DFT results

Compound	Space group	System	Functional	Remark	Result
MgMnGa4Se8	P-4	-	r²SCAN+rVV10	-	volume 24.9 Å³ per atom
Cu₂AgSbTe₄	No. 121	(213) slab	r²SCAN+rVV10	-	surface energy 0.45 J/m²
Bi2FeGaO6	P1	-	r²SCAN+U	without LO-TO splitting	highest zone-center phonon frequency 675 cm⁻¹
Y-Ru compound Y₃Ru	No. 62	-	GGA-PBEsol	-	net magnetic moment 0.00 μB per atom